Simulation summary

RuRh4Pt4 (space group I4/mmm, No. 139)
functional: PBEsol
formation energy per atom: -0.02 eV/atom

CaLa2Pt2PdSn3 (space group Amm2, No. 38)
functional: PBEsol
formation energy per atom: -1.01 eV/atom

RbKGeF6 (space group P3m1, No. 156)
functional: PBEsol
formation energy per atom: -2.78 eV/atom

Rb2Cs2Au8As3P (space group C222, No. 21)
functional: PET-OMAD-S (machine-learned potential)
remark: doubtful: it relaxed to a cell whose proportions differ from the given one's by over 8%
formation energy per atom: -0.28 eV/atom